First-principles data

We ran GGA-PBE on orthorhombic K2TaNbO6 (space group Amm2, No. 38) (under biaxial strain of +1.5% in the (001) plane) and found that its calculated band gap is 1.8 eV. Experiment gives unstrained KTa0.5Nb0.5O3 (alloy) a band gap of 3.6 eV.